A vacant In site complexed with a vacant O site in IGZO (InGaZnO4) (P2/m) (Ga and Zn ordered in rows, charge 0, spin 1/2, on the In site with 6 O at a mean 2.19 Å and the O site with 3 In and 1 Zn at a mean 2.12 Å, about Cs symmetry, nucleus: Ga with 5 O at 1.86 to 2.22 Å, 4.61 Å from the atom with the most spin, mean of 2 alike) was studied in PBEsol on HSE06 geometries, where its quadrupole coupling eQVzz/h of ⁶⁹Ga equals -10.6 MHz and its net spin on the atom (in its Voronoi cell) equals 0.000 electrons. Within HISS, substitutional O on the P site in zincblende gallium phosphide (total spin moment of 1 μB in the 0 charge state and 0 μB in the -1 charge state) (remark: this method missed its lab check) is found to have a transition level above valence band (0/-1) of 1.79 eV and a transition level below conduction band (0/-1) of 0.76 eV. Within r2SCAN + spin-orbit coupling, RhHfGe (P-62m) (r²SCAN geometry) is found to have a ballistic conductance per area (across the (0001) plane) of 0.458 ×10¹⁵ S/m², a ballistic conductance per area (across the (10-10) plane) of 0.305 ×10¹⁵ S/m², a ballistic conductance per area (across the (11-20) plane) of 0.309 ×10¹⁵ S/m² and a ballistic conductance per area (across the (10-11) plane) of 0.448 ×10¹⁵ S/m². An I atom (bonded to 2 Ru of the surface) of reacted HI (split into I (on Ru) and H (on Ru)) on clean RuAl(110) slab (surface coverage 1.00 nm⁻²) was studied in RPBE ΔSCF on r2SCAN+rVV10 geometries (remark: not checked against measurements; other products may be lower), where its core-level I 3d5/2 binding-energy shift (relative to I bonded to H in gaseous HI, after adding the adsorbate-free surface's work function) equals -3.41 eV. A vacant Zn site complexed with a H interstitial defect in wurtzite zinc oxide (charge 0, spin 1/2, about C1 symmetry, nucleus: O with 3 Zn at 2.00 to 2.01 Å, with the most spin) was studied in hybrid DFT (HSE06), where its principal ¹⁷O hyperfine value (smallest in size) equals 69.8 MHz, its principal ¹⁷O hyperfine value (middle in size) equals 70.1 MHz, its principal ¹⁷O hyperfine value (largest in size) equals -299 MHz and its core-polarization part of the isotropic ¹⁷O hyperfine coupling equals 106 MHz. Within r2SCAN on HSE06 geometries, Ti on Si's site in 4H-SiC (P63mc) (4H polytype, charge -1, spin 1/2, on the quasi-cubic site of Si, about C1 symmetry, nucleus: Si with 4 C at 1.83 to 1.90 Å, 3.13 Å from the atom with the most spin) (remark: not fully relaxed; sensitive to the k-mesh) is found to have a net spin on the atom (in its Voronoi cell) of 0.009 electrons. the gas-phase ligand exchange MoOF4 + Al(CH3)3 → MoO(CH3)F3 + Al(CH3)2F was studied in ωB97X-D3(BJ), where its Mo-F distance (reacting bond in the first reactant) equals 1.84 Å, its Mo-F Mayer bond order (reacting bond in the first reactant) equals 0.90, its Hirshfeld charge on the Mo in the first reactant equals 1.13 e, its Al-C distance (reacting bond in the second reactant) equals 1.96 Å, its Al-C Mayer bond order (reacting bond in the second reactant) equals 1.05 and its Hirshfeld charge on the Al in the second reactant equals 0.59 e. Within ωB97M-V/SMD//B3LYP-D4, the intermediate in the aqueous oxidation of the Ge-Si bond of Ge(OH)2F-SiH3 (a cluster model of SiGe) by peracetic acid (3 further explicit waters, etchant at 1 mol/L, multistep oxidation; at this point: adduct) is found to have a Ge-Si Wiberg bond order (bond to the leaving group) of 0.90, an intrinsic atomic orbital charge on the central Ge of 1.33 e and an intrinsic atomic orbital charge on the leaving Si of 0.42 e. monoclinic (P21/c) HfO2 with In on 6.25% of the cation sites and compensating vacancies on 1.56% of the O sites (clamped to the polar phase's (111) plane at -2% biaxial strain, in its own lowest orientation, one quasi-random Hf30In2O63 cell) was studied in DFT-PBEsol (remark: not checked against measurements; the monoclinic phase is strongly distorted), where its mean static permittivity (at fixed strain) equals 20.9, its static permittivity normal to the film (at fixed strain, with its long axis at about 55° to the film's normal, its twofold axis at about 55° to the film's normal and the normal within its acute angle) equals 20.6, its mean optical permittivity equals 4.92, its lowest principal static permittivity (at fixed strain) equals 15.3, its middle principal static permittivity (at fixed strain) equals 20.7 and its highest principal static permittivity (at fixed strain) equals 26.8. the gas-phase reaction In(OiPr) → In + OiPr was studied in ωB97M(2)//PBE0-D3(BJ) (remark: not checked against measurements; spin-orbit coupling is treated only roughly), where its bond dissociation enthalpy at 298 K equals 345.4 kJ/mol. Within r2SCAN+rVV10//rev-vdW-DF2, the reaction CH3C(CH3)NH* → CH3C(CH3)N* + H* on N-terminated ε-TaN(10-11) (remark: not checked against measurements) is found to have a reaction energy (each species adsorbed separately) of -0.30 eV. Within r2SCAN+rVV10//rev-vdW-DF2, the reaction AlF* + H* → Al* + HF* on Mo(111) (remark: this method puts whole depositions too far uphill) is found to have a reaction energy (each species adsorbed separately) of 1.81 eV. the gas-phase dissociative electron attachment e⁻ + WCp(CO)2(NO) → WCp(CO)2 + NO⁻ was studied in PBE0-D3(BJ)//ωB97X-D3(BJ) (remark: not checked against measurements; a ground state's spin is unsure), where its thermochemical threshold energy at 0 K equals 3.94 eV. P21/c HfO2 with 9.38% of the cations replaced by Ca, charge-balanced by O vacancies at 4.69% site concentration (stress-free, Hf29Ca3O61 SQS supercell, one configuration) was studied in r2SCAN+rVV10, where its mean Bader charge of Ca equals 1.59 e, its mean Bader charge of Hf equals 2.71 e and its mean Bader charge of O equals -1.37 e. Within ωB97M-V/SMD//B3LYP-D4 with 12 explicit outer waters, [Pd(OH)2(H2O)4]2+ (solvent: water) (singlet state, octahedral geometry) (remark: a structure keeps a stray imaginary mode) is found to have a mean total intrinsic atomic orbital charge on the outer waters of 0.77 e. Hf0.5Zr0.5O2 in the tetragonal P42/nmc structure with Ga replacing 6.25% of the cations and F replacing 3.12% of the anions (stress-free, Hf15Zr15Ga2O62F2 SQS supercell, one configuration) was studied in DFT-PBEsol (remark: not checked against measurements), where its shortest edge of the pseudocubic cell equals 5.061 Å, its middle edge of the pseudocubic cell equals 5.063 Å and its longest edge of the pseudocubic cell equals 5.190 Å. Within r2SCAN ΔSCF on HSE06 geometries, a Si atom (bonded to 1 O at 1.64 Å and 3 Si at 2.38 to 2.47 Å; 1.3 Å from the defect's centre; 0.2 Å into the Si from the Si/SiO2 interface at the channel's lower face) at an O vacancy (charge 0; 0.9 Å into the amorphous SiO2 from the Si/SiO2 interface at the channel's lower face) in a stack of HfO2/SiO2 gate stack on Si(001) (remark: atoms' shifts narrowly missed their lab check; one small model of the interface; the frozen core made Si's shifts 12% too large in test molecules) is found to have a core-level Si 2p binding-energy shift (relative to the mean line inside the Si without the defect) of 1.15 eV. Within transition-state theory on ωB97M-V//r2SCAN+rVV10, tricarbonyl(trimethylenemethane)ruthenium adsorbed on a full inhibitor layer of (dimethylamino)trimethylsilane (bound by SiMe3(NMe2) + H* → SiC3H9* + C2H7N; 2.7 per nm²) on amorphous WO3 with 4.1 OH/nm² (model of the native oxide on W) (1.46 nm² slab cell, gas phase at 10 Pa) (remark: not checked against measurements; one patch of a glass that a learned potential made; with estimated vibrations) is found to have a log10 of the equilibrium fractional coverage by the intact molecule, ignoring reactions (250 °C) of -9.6. Cu_6/Si(100)-(2×1) with each dimer capped by one NH2 and one H, all NH2 groups lying along one side of the row (most stable structure located, not reacted with the substrate) was studied in r2SCAN+rVV10 (remark: this method missed its lab check; an atom lies within the surface; may include a change of the surface itself; includes the cost of raising sunken adatoms to the surface; a larger cell may hold a lower, longer shape; rests on an intact structure that is metastable against reacting with the surface), where its energy to detach one atom as an isolated adatom equals 0.84 eV. Within PBE0-D3(BJ), the gas-phase reaction AlH2(OiPr) → AlH(OiPr) + H (remark: not checked against measurements) is found to have a bond dissociation enthalpy at 298 K of 332.5 kJ/mol and a reaction entropy at 298 K and 1 bar of 117 J/(mol K). Within DFT-PBEsol, wurtzite Al0.75Sc0.25N with Lu on 12.5% of the cation sites (stress-free, one quasi-random Al30Sc12Lu6N48 cell, single domain) (remark: not checked against measurements) is found to have a piezoelectric constant e33 of 2.82 C/m², a piezoelectric constant e31 of -0.81 C/m², a piezoelectric constant e15 of -0.24 C/m² and a piezoelectric constant e31,f of a clamped film of -2.87 C/m². Within HISS, O vacancy in the vicinity of the a-In3GaZn2O8/a-HfO2 interface (within a-HfO2, 5.5 Å beyond interface 1, first shell of 4 Hf) (remark: one site in one model; shallow levels aren't counted; a nearby site is lower; a lower state of another sort isn't counted; a lower structure may be missing) is found to have a stable charge across the gap of amorphous In3GaZn2O8 of 2 e. Within hybrid DFT (HSE06), an O vacancy–N complex near the amorphous Al2O3/bixbyite In2O3(001) interface (in bixbyite In2O3, 0.0 Å from interface 1) (remark: one site in one model) is found to have a net spin moment (charge state -1) of 0.00 μB, a length of the N atom's shortest bond, to Al (charge state -1) of 1.871 Å and an intrinsic atomic orbital (IAO) charge of the N atom (charge state -1) of -1.01 e. Within HISS, N on O's site in amorphous Ga-Zn oxide (Ga:Zn = 1:2) (at an O site originally bonded to Zn at 1.96 Å, Zn at 1.97 Å, Zn at 1.99 Å, Zn at 2.00 Å) (remark: a learned potential made the glass; not checked against measurements, and a related check on crystals missed; one site in one model) is found to have a transition level below conduction band (+1/-1) of 1.87 eV and a transition level above valence band (+1/-1) of 1.95 eV.